{"compound": "Al(CH₃)₃(ads) on CH₃-precovered Mo(110) with a CH₃ areal density of 7.1 × 10^14 cm⁻²", "system": "1.12 nm² cell", "method": "optB88-vdW//rev-vdW-DF2", "remark": "the same calculation in rev-vdW-DF2 missed its lab check on clean surfaces; an adsorbed state may be short-lived; it binds differently on the clean surface", "ΔE_ads relative to the clean surface (positive = weaker adsorption) [eV]": 1.10}